Computed values

Calculations on the (11-20) face of Ti<sub>2</sub>GeN (space group R-3m) (6.0 Å film) with r2SCAN+SOC yield a theoretical bandgap energy of 0.00 eV.

With N12-SX, we obtain for the (11-20) face of YCuSe<sub>2</sub> (space group P3m1) (4.0 Å film) a theoretical bandgap energy of 2.87 eV.

Calculations on a neutral Se-site vacancy (site 2 of 3) in PdNb<sub>2</sub>Se<sub>6</sub> (space group C2/m) (27-atom cell) with r2SCAN+rVV10 yield an average nearest-neighbor outward relaxation at the defect site of 0.005 Å and a largest atomic shift in the host crystal of 0.274 Å.

Calculations on the (110) face of Heusler HfPd<sub>2</sub>Sn (space group Fm-3m) (11.5 Å film) with PBEsol yield a surface energy σ of 1.48 J/m².

With r2SCAN, we obtain for P substituting for S (site 3 of 3) in CdS (space group R3m) (1 in 12) a lattice constant a of 4.143 Å, a unit cell dimension c of 30.77 Å, a mean distance between the dopant and its 4 nearest neighbours of 2.525 Å and a volume change per atom of 0.076 %.

Calculations on the (100) face of Rh<sub>2</sub>Pt (space group I4/mmm) (9.5 Å film) with rev-vdW-DF2 (remark: doubtful) yield a density of states N(E) averaged over approximately E<sub>F</sub> ± 0.2 eV of 1.773 states/eV per atom.

With BEEF-vdW, we obtain for the (110) face of Sc<sub>3</sub>Co<sub>2</sub>Pd (space group P4/mmm) (4.4 Å film) a WF of 3.64 eV.

With PBEsol, we obtain for a film with its surfaces parallel to the (110) planes of Sr<sub>2</sub>MgAu (about 8 Å thick (on the ordered crystal's own axes), with Pt for the outermost Au) a WF of 2.67 eV.

Calculations on the (100) surface of SrCuNiP2 (space group I-4m2) (12.0 Å film) with HSE06 (remark: doubtful: it includes the strain energy of another functional's geometry) yield a surface energy σ of 1.02 J/m².

Calculations on the (10-10) face of Y<sub>3</sub>NiCu<sub>2</sub>Al<sub>3</sub> (space group P-62m) (18.0 Å film) with PBEsol yield a surface energy σ of 1.55 J/m².

Calculations on a 2D sheet of SbSe<sub>2</sub> (space group P-3m1) (2 layers) with r2SCAN+rVV10 yield a WF of 5.43 eV.

Calculations on substitutional Cu on the Au site (next to 7 Au and 3 In) in Au<sub>7</sub>In<sub>3</sub> (space group P-3c1) (1 in 42) with LDA yield a density of states N(E) averaged over approximately E<sub>F</sub> ± 0.4 eV of 0.251 states/eV per atom.